1. free-standing (101) slab of tetragonal (P42/nmc) ZrO2 with 6 cation layers, indexed on a 3.6 × 3.6 × 5.2 Å cell, bare, doped with 2 Nd for Zr and 1 O vacancy per 45 Å² cell, dopants in the middle layers: r2SCAN+rVV10 (remark: not checked against measurements; the doped film is only metastable; includes a rearrangement of a face) solution energy (taking up hexagonal Nd2O3 and giving off monoclinic ZrO2) -0.014 eV per Nd, magnitude of the change on doping in the vacuum-level step 0.53 eV